Computed values

Compound & System & Functional & Remark & Core-level Si 2p3/2 binding-energy shift (relative to Si bonded to 4 Cl in gaseous SiCl4) [eV] & Initial-state part of the Si 2p3/2 shift (relative to Si bonded to 4 Cl in gaseous SiCl4) [eV] & Final-state (screening) part of the Si 2p3/2 shift (relative to Si bonded to 4 Cl in gaseous SiCl4) [eV] \\
\hline
bare MgO(100) surface & Si atom (bonded to 4 Cl, and to O of the surface) of intact adsorbed SiCl4, coverage 0.71 per nm² & r2SCAN ΔSCF on r2SCAN+rVV10 geometries & not checked against measurements; a bond of the surface opens & -2.23 & -1.05 & -1.18 \\